{"formula": "beta-Si3N4", "case": "started as P63", "xc": "PBEsol+D3", "energy relative to the P63/m structure [meV/atom]": 0.00}